[r2SCAN ΔSCF] orthorhombic Hf0.5Zr0.5O2 between TiN(111) electrodes with 5.6 more O per nm², O atom (bonded to 1 Ti at 1.91 Å and 2 Zr at 2.01 to 2.13 Å; 2.5 Å from the defect's centre; 1.9 Å into the orthorhombic Hf0.5Zr0.5O2 from the electrode's outer plane that the polarization points away from) at interstitial O (1.5 Å into the orthorhombic Hf0.5Zr0.5O2 from the electrode's outer plane that the polarization points away from) in a stack (remark: atoms' shifts narrowly missed their lab check; one small model of the interface; the oxide has a head-to-head domain wall; includes a wider rearrangement of the stack; atoms move off their sites): O 1s CLS vs. the same atom with the defect absent = -0.89 eV
[DFT (PBEsol)] amorphous InGaZnO4 with 6.9 OH per nm², band of the bend of OH bonded to Ga and In (the higher in wavenumber of 2 such; one mode per cell) at the reacting site before the step O-MoO2Cl* + H2O → O-MoO2(OH)* + HCl (earlier: MoO2Cl2 binds at O-H and loses Cl as HCl), 1.2 nm² cell (remark: not checked against measurements; one small patch, and a learned potential made the glass; rough, from few k-points): IR intensity per cell summed over both in-plane directions = 110 km/mol
[HISS] C (Fd-3m), B on C's site next to a vacancy of C, net spin 1 μB at charge -2 and 0 μB at charge -3 (remark: the pair isn't bound at some charges; an unsure charge correction; such values missed their lab check): full width at half maximum of the emission band at 0 K for hole capture at charge -3 = 0.30 eV
[LAK on r2SCAN geometries] amorphous oxide of In and Zn in the atomic ratio 1:3, O atom (bonded to 4 Zn; 3.28 Å from the defect) at an O vacancy holding two H (charge +2; as one H on metal and a hydroxyl; the missing O was bonded to 1 In and 3 Zn; nearest metals In at 1.9 Å, Zn at 2.2 Å, Zn at 2.2 Å, Zn at 2.3 Å and In at 3.3 Å) (remark: such values missed their lab check; a learned potential made the glass): ¹⁷O quadrupolar coupling constant C_Q = 1.23 MHz
[DD-PBE0] interstitial hydrogen in amorphous indium magnesium oxide (In:Mg = 5:1), mean over samples (remark: a learned potential made the glass; not checked against measurements; some of its traps are shallow in r2SCAN, and may ionise in a larger cell): (+1/-1) charge transition level below the conduction band minimum, between the most stable site of each charge state = -0.64 eV
[r2SCAN meta-GGA] rhombohedral perovskite LAO, missing O atom (v_O), overall spin moment 1 μB when the defect charge is +1, 0 μB when it is 0 (remark: such values missed their lab check): full width at half maximum of the emission band at 0 K for hole capture at charge 0 = 0.54 eV
[PBEsol on rescaled r2SCAN geometries] NbB2 (P6/mmm), interstitial O, most stable site, O next to 2 B, O taken from H2O with release of H2 (remark: not checked against measurements; the real crystal is probably full of vacancies, unlike this ideal one): solution energy E_sol excluding zero-point energy = 4.47 eV, ZPE-corrected solution energy (ZPE from r2SCAN) = 4.30 eV
[HSE06 hybrid DFT] beta-gallium(III) oxide, Ca substituting for Ga adjacent to a missing O atom (Ca_Ga–v_O), charge +3, spin 1, on the Ga site with 4 O at a mean 1.84 Å and the O site with 3 Ga at a mean 1.91 Å, about C1 symmetry, nucleus: Ga with 4 O at 1.83 to 1.85 Å, 3.32 Å from the atom with the most spin: nuclear quadrupole coupling constant (NQCC) of gallium-69 = 15.8 MHz, asymmetry parameter of the electric-field-gradient (EFG) tensor = 0.81, ∫(ρ↑ − ρ↓) dV over the atom's Voronoi cell = -0.004 electrons, l = 0 projected spin population in the atom's PAW sphere = -0.002 electrons, atomic p spin population ρ_p (PAW sphere) = -0.003 electrons, d-orbital spin population in the atom's PAW sphere = 0.001 electrons
[r2SCAN-D4/SMD//B3LYP-D4] aqueous cleavage of the Ge-O bond of GeH2(GeH3)-OH (a cluster model of germanium) by water, pure water, 3 explicit water molecules added, via the associative pathway (remark: this method missed its lab check; in ωB97M-V/SMD it lies below a neighboring minimum, so is no barrier from that side): ΔG_TS1 vs. isolated reactants (Ge–O bond making plus 2 H transfers, T = 25 °C) = 83.3 kJ/mol, Gibbs free energy of TS2 (Ge–O bond cleavage with 2 H transfers) relative to the separated reactants at 25 °C = 84.4 kJ/mol
[binary-encounter-Bethe (BEB) theory on G0W0 levels//ωB97X-D3(BJ)] gaseous GaMe3, name: trimethylgallium (TMGa) (remark: not checked against measurements): incident electron energy at maximum ionization cross section = 72 eV
[a collision-limit estimate on r2SCAN-D4//PBE0-D3(BJ)] gas-phase reaction Li(C5Me5) → Li + C5Me5 (remark: not checked against measurements): maximum possible log10 k∞ at 200 °C, k∞ in s⁻¹ = -13.8, maximum possible log10 k∞ at 300 °C, k∞ in s⁻¹ = -8.4, maximum possible log10 k∞ at 400 °C, k∞ in s⁻¹ = -4.7
[RPBE//rev-vdW-DF2] the reaction SiH2Cl2* → SiH2Cl* + Cl* on Ru/Si-terminated CsCl-type RuSi(110) precovered with 3.1 PF3 per nm², 0.97 nm² cell (remark: it may split as it lands; the barrier may be too high, as the path starts above the reactants' lowest state): transition-state energy relative to the adsorbed reactant = 1.00 eV
[r2SCAN molecular dynamics] bare non-crystalline Al₂O₃, one impact of a neutral 35 eV Ar atom, normal incidence, aimed 0.1 Å from the highest Al atom, along a line passing 0.10 Å from Al 0.5 Å below the top and 1.69 Å from O at the top, slab at 0 K, depths measured down from the host's highest atom, negative above it (remark: one trajectory, not a mean; a learned potential made the glass): potential energy change at 71.3 fs = 19.79 eV, potential energy change at 95.1 fs = 17.37 eV, potential energy change at 120.7 fs = 19.26 eV, potential energy change at 162 fs = 14.88 eV, potential energy change at 203.5 fs = 12.63 eV
[RPBE ΔSCF on r2SCAN+rVV10 geometries] bare W(110), N atom (bonded to 2 C and Ti) of intact adsorbed Ti(NMe2)4, coverage 0.88 per nm² (remark: not checked against measurements; at best metastable, as a reacted form is lower; the hole is probably overscreened in this small cell; a charge-transfer final state, so the main line may lie higher): N 1s binding energy shift with respect to N bound to 2 C and one Ti in gas-phase TDMAT (work function of the adsorbate-free surface added) = -0.17 eV
[ωB97M-V/SMD//B3LYP-D4] aqueous oxidation of the Si-Si bond of SiH(OH)-SiH2 in the ring SiH(OH)(SiH2)5 (a cluster model of amorphous silicon) by HO2⁻, multistep oxidation in 1 M etchant with 3 extra explicit solvent waters (remark: this method missed its lab check): ΔE_elec of the reactant complex vs. separated reactants = -75.7 kJ/mol, ΔE_elec of TS1 (Si-O formation) vs. separated reactants = -45.0 kJ/mol, electronic energy of the adduct intermediate relative to the separated reactants = -69.7 kJ/mol, electronic energy of transition state 2 with respect to the isolated reactants, Si-O formation, Si-Si cleavage, O-O cleavage and H transfer = -48.8 kJ/mol, E_el(product complex) − E_el(separated reactants) = -591.9 kJ/mol
[r2SCAN+rVV10] Ti(NMe2)4 adsorbed on a free monolayer of WS2, molecularly adsorbed at 0.72 per nm²: minimum nonbonded H(ads)···S(surf) distance = 2.78 Å, largest change in Ti-N bond length on adsorption = -0.015 Å
[HSE06 hybrid DFT] m-zirconium dioxide, Au substituting for Zr (Au_Zr), M_tot = 1 μ_B at q = -2, M_tot = 0 μ_B at q = -3, metastable state at q = -3 (remark: such barriers missed their lab check, and real ones can be far lower): classical barrier to electron trapping by the defect in charge state -2, from configuration-coordinate curves = 0.03 eV, electron capture barrier from Marcus theory (initial charge state -2) = 0.01 eV
[r2SCAN meta-GGA] single Ni atom inserted into an amorphous SiCN:H network with 39 at.% H, total cell charge +1, mean over cells of the lowest-energy site (remark: the glass is a bond-switching model): QTAIM charge of Ni = 0.37 e
[r2SCAN on HSE06 geometries] wurtzite GaN (P63mc), As on N's site next to interstitial H, charge 0, spin 1/2, about Cs symmetry, nucleus: Ga with 1 H at 1.82 Å and 3 N at 1.96 to 1.97 Å, with the most spin (remark: this charge is never the stable one; the isotropic part lacks core polarization; in a test radical the isotropic part was over 25% off the all-electron value): isotropic hyperfine parameter a(⁶⁹Ga) = 2322 MHz, axial hyperfine coupling constant b of ⁶⁹Ga (with A∥ = a + 2b) = 96.1 MHz
[LAK on r2SCAN geometries] amorphous In-Zn oxide (In:Zn = 1:1), O atom (bonded to 4 In; 3.35 Å from the defect) at interstitial H (charge -1; as H on metal; nearest metals Zn at 1.6 Å, Zn at 1.7 Å, In at 3.3 Å, Zn at 3.5 Å and In at 3.6 Å) (remark: such values missed their lab check; a learned potential made the glass; usually not the lowest form at this charge): ¹⁷O quadrupolar coupling constant C_Q = -2.33 MHz
[r2SCAN molecular dynamics] GaP (F-43m), recoiling P atom, bonded to 4 Ga, 144-atom cell at 0 K, kicked along [0.75 0.4 1], 54° from pointing at a bonded neighbour, on a line that passes 1.3 Å from the P atom 3.6 Å ahead, one trajectory after a recoil of 14.3 eV: time to peak potential energy = 206.8 fs, PKA displacement at the potential energy maximum = 4.16 Å, shortest Ga-Ga interatomic distance in the supercell during the trajectory = 2.20 Å, Ga–P distance of closest approach in the simulation cell = 1.99 Å, shortest P-P interatomic distance in the supercell during the trajectory = 1.80 Å
[LAK on r2SCAN geometries] amorphous oxide of Ga and Zn in the atomic ratio 2:1, O atom (bonded to 2 Ga and 1 Zn at 1.83 to 1.91 Å), non-defective cell, melt-quench realization 8 (remark: such values missed their lab check; a learned potential made the glass): ¹⁷O quadrupolar coupling constant C_Q = 4.98 MHz
[PBEsol ΔSCF on HSE06 geometries] Si₄O₅N₂-covered Si(001), N atom (bonded to 3 Si at 1.69 to 1.75 Å; 4.0 Å from the defect's centre; 0.4 Å into the amorphous Si4O5N2 from the interface) at a regular Si-Si bond with added 2 H (charge 0; 1.0 Å into the Si from the interface) in a stack (remark: atoms' shifts narrowly missed their lab check; one small model of the interface; a bond of the stack has broken): N 1s CLS vs. the same atom with the defect absent = -0.02 eV, N 1s initial-state shift referenced to the same atom without the defect = -0.03 eV, final-state relaxation contribution to the N 1s BE shift vs. the same atom with no defect = 0.01 eV
[harmonic transition-state theory on optB88-vdW//rev-vdW-DF2] (CH₃)₃CNH₂(ads) → CH₃C(CH₂)(CH₃)NH₂(ads) + H(ads) on Rh(111) at a Cl precoverage of 6.0 nm⁻², supercell area of 1.01 nm² (remark: the same calculation in rev-vdW-DF2 missed its lab check on clean surfaces' barriers; the barrier may be too high, as the path starts above the reactants' lowest state; may be too fast, as any rise to the separated fragments isn't counted): log10(k_1/s⁻¹), forward step, T = 200 °C = 4.9, log10(k_1/s⁻¹), forward step, T = 300 °C = 6.3, log10(k_1/s⁻¹), forward step, T = 400 °C = 7.2